First-principles data

According to r2SCAN with HSE06 band edges, Ta3Si deposited on HfO2 (remark: a learned potential made the glass; doubtful) has an E_F − E_v at the interface of 4.058 eV.